Calculated properties

stannite-type CuMn2InSe4 (space group I-42m) | r²SCAN+rVV10 | ΔHf: -0.73 eV/atom
Cu2Pb3Se2Te3 (space group #160) | r²SCAN | ΔHf: -0.26 eV/atom
LiNa2BiCl6 (space group #146) | LDA (remark: doubtful: it includes the strain energy of another functional's geometry) | ΔHf: -1.64 eV/atom
YRhAu2 (space group #123) | LAK | ΔHf: -0.67 eV/atom
TiNb2Pt (space group #131) | r²SCAN | ΔHf: -0.57 eV/atom
CsFeF6 (space group #166) | r²SCAN (remark: doubtful: two programs disagree under PBEsol) | ΔHf: -2.40 eV/atom
Ir4N (space group Pm-3m) | optB86b-vdW | ΔHf: 0.77 eV/atom
In2Al2P3Bi (space group Amm2) | PBEsol | ΔHf: -0.18 eV/atom
Pt2B (space group #225) | PET-OMat-S (machine-learned potential) | ΔHf: -0.22 eV/atom
NaAgTiF6 (space group P312) | PBEsol | ΔHf: -2.73 eV/atom
Sc2Pt2Ni2ZnIn (space group #115) | r²SCAN | ΔHf: -0.73 eV/atom
LiTiPdGa (space group #216) | AM05 | ΔHf: -0.58 eV/atom
MgPb4Te4Se (space group #12) | PBEsol | ΔHf: -0.49 eV/atom
K2LiSb (space group #216) | MACE-MPA-0+D3(BJ) (machine-learned potential) | ΔHf: -0.44 eV/atom
ordered Hg0.125Zn0.875S0.75Se0.25 (space group #156) | LDA (remark: doubtful: it includes the strain energy of another functional's geometry) | ΔHf: -0.74 eV/atom
Pd6Cu2AgZn3 (space group #2) | HSE06 | ΔHf: -0.36 eV/atom
Sn2HfSiO8 (space group Cmmm) | LDA | ΔHf: -2.65 eV/atom
BN (space group #187) | RPA@r²SCAN | ΔHf: -1.30 eV/atom [expt.: BN (phase not stated): formation enthalpy -252.4 kJ/mol (298 K)]
Y2Ag4Ga3Si (space group #38) | r²SCAN | ΔHf: -0.42 eV/atom
Lu4Pd3PtP4 (space group #42) | HSE06 | ΔHf: -1.39 eV/atom
ordered In0.5Ga0.5Y2N3 (space group #8) | PBEsol | ΔHf: -1.12 eV/atom
NiPtCu8 (space group #10) | r²SCAN | ΔHf: -0.04 eV/atom
Sc3In3GaN7 (space group #160) | r²SCAN | ΔHf: -0.89 eV/atom
AgTaO3 (space group #148) | HSE06 (remark: doubtful: it includes the strain energy of another functional's geometry) | ΔHf: -2.12 eV/atom